O trapped at a vacancy of Al in PtAl2 (Fm-3m) (O next to 3 Al, one Pt atom moved from its own site to a site of Al) was studied in r²SCAN+rVV10 on rescaled r²SCAN geometries (remark: not checked against measurements; the lowest interstitial has a host atom off its site, which may take a high barrier to reach; in the undisturbed crystal it would dissolve less, bind to vacancies more strongly and perhaps move faster), where its Eb of interstitial O to the vacancy (no ZPE, Eb > 0 for attraction) equals 0.34 eV and its vacancy trap binding energy for the oxygen interstitial (attraction positive, r2SCAN ZPVE included) equals 0.34 eV. Within r²SCAN+rVV10 on rescaled r²SCAN geometries, O bound to the V vacancy in VSi₂ (vanadium disilicide) (#180) (O coordinated by 3 Si) (remark: not checked against measurements) is found to have an Eb of interstitial O to the vacancy (no ZPE, Eb > 0 for attraction) of 1.86 eV and a vacancy trap binding energy for the oxygen interstitial (attraction positive, r2SCAN ZPVE included) of 1.88 eV.